First-principles data

Calculations on a defect pair of copper in an interstitial position and a substitutional yttrium impurity at the hafnium site in monoclinic HfO2 (#14) (charge +1, spin 1/2, about C1 symmetry, nucleus: O with 1 Cu at 1.92 Å and 3 Hf at 2.14 to 2.21 Å, 1.92 Å from the atom with the most spin) with HSE06 yield a smallest-magnitude principal value of the ¹⁷O hyperfine tensor of -23.9 MHz, an oxygen-17 hyperfine interaction tensor eigenvalue with the middle absolute value of -24.2 MHz, a largest-magnitude principal value of the ¹⁷O hyperfine tensor of -73.3 MHz and an A_iso^core(¹⁷O) of 13.0 MHz.